Computed values

| Compound | Symmetry | Case | Functional | Remark | Result |
|---|---|---|---|---|---|
| TiPt5P | P4/mmm | +0.75% shear, axes [110] and [001] | PBEsol | - | calculated energy gap 0.00 eV |
| Ta2Ru | P4/mmm | - | r2SCAN | - | V/N 16.5 Å^3/atom |
| Ga2Al2P3As | R3m | - | PBEsol | - | calculated Eg^dir 1.405 eV |
| RuIn3 | P42/mnm | +2% biaxial strain in the (110) plane, other dimensions held | HSE06 | - | calculated Eg^dir 0.990 eV; strain-induced change in total energy 11.81 meV per atom; mean biaxial stress (tension positive) 4.044 GPa |
| Cu3Ti-type Cu3Sn | - | +4.5% shear, axes [010] and [100] | LDA | - | electronic density of states near the Fermi level (within about 0.2 eV) 0.265 states/eV per atom |
| Sc3Ni2Zn | P4/mmm | on the lattice of Sc3Pd2Zn | optB88-vdW | - | electronic density of states near the Fermi level (within about 0.2 eV) 0.766 states/eV per atom |
| CsLi2Sb | Amm2 | - | HSE06 | - | heat of formation -0.64 eV/atom |
| Zr2AgAuZn2 | P-6m2 | external pressure of 7.5 GPa | PBEsol | - | wavenumber of the lowest-lying optical phonon at the Brillouin zone centre (negative if imaginary) 87.45 cm^-1 |
| HfIrCoAl | F-43m | - | r2SCAN | - | lattice constant a 6.189 Å; crystal density 12.79 g cm⁻³; mean nearest-neighbour distance 2.680 Å |
| InGaSe2Te | Cm | -2.25% biaxial strain in the (001) plane | LDA | - | V/N 26.2 Å^3/atom |
| ScTiPd4Al2 | P4/mmm | - | PBEsol | - | K0 159 GPa |
| Ti2Rh | I4/mmm | (100) biaxial strain, ε = -1% | r2SCAN | without LO-TO splitting | highest-frequency Γ mode without LO–TO splitting 357 cm^-1 |